monoclinic ZrO2 [P21/c], interstitial La, in the lowest form on its migration path by r²SCAN (remark: a rival form or path lies close; not checked against measurements) → V_rel (q = +3, EF = VBM) 32.2 Å3, defect relaxation volume in charge state +3 at EF = E_CBM 32.6 Å3
Al₃Cu₂ [No. 164], C in an interstitial position by r²SCAN → defect relaxation volume (180-site supercell) 11.4 Å3, shortest defect–Al distance 1.92 Å, Bader charge of the C defect atom -2.82 e
c-Si, substitutional Mn, ground-state structure at each charge state q by DD-r²SCAN → V_rel (q = 0) 4.3 Å3, lower bound over defect orientations of the formation energy change per unit tensile biaxial strain in the (001) plane, defect charge 0 -77 meV/%, largest (most positive or least negative) strain derivative of the formation energy among defect orientations, (001) biaxial tension, q = 0 53 meV/%, strain sensitivity of the defect formation energy under [110] uniaxial tensile stress, signed minimum over orientations (q = 0) -36 meV/%, strain derivative of the defect formation energy for uniaxial stress along [110] (tensile strain positive), charge state 0, maximum over defect orientations 25 meV/%
4H-SiC, pair made of an As-on-Si substitution and a C monovacancy, ground-state structure at each charge state q by HSE (remark: not checked against measurements) → V_rel (q = -1, EF = VBM) 1.1 Å3, defect relaxation volume in charge state -1 at EF = E_CBM 0.7 Å3, change in formation energy per unit tensile biaxial strain in the (001) plane for charge state -1 with the Fermi level at the valence band maximum 59 meV/%, strain sensitivity of the defect formation energy under [100] uniaxial tensile stress, signed minimum over orientations (q = -1, Fermi level at VBM) -91 meV/%, strain coefficient of the formation energy (tension positive) for uniaxial loading along [100] with free lateral relaxation, most positive over orientations, charge -1, Fermi level at EV 139 meV/%
monoclinic HfO₂ [No. 14], pair made of a Mg-on-Hf substitution and Cu in an interstitial position, ground-state structure at each charge state q by DD-r²SCAN (remark: not checked against measurements) → V_rel (q = 0) 4.8 Å3
sapphire (Al₂O₃), Pd-on-Al substitution, ground-state structure at each charge state q by DD-r²SCAN (remark: not checked against measurements) → V_rel (q = 0) 7.2 Å3
CoSi [No. 198], Ag-on-Co substitution by r²SCAN → defect relaxation volume (216-site supercell) 9.0 Å3, shortest defect–Si distance 2.44 Å, Bader charge of the Ag defect atom -0.46 e
zincblende Si₀.₅Ge₀.₅, S in an interstitial position, ordered phase of the alloy, lowest-energy point on the hopping path by HSE (remark: a rival form or path lies close; not checked against measurements) → V_rel (q = 0) 20.9 Å3